Computed values

[r2SCAN+U] NiV₂Te₂O₁₀ (space group P-1): theoretical density = 5.35 g/cm^3, E_hull (compound itself excluded from the hull) = -9 meV/atom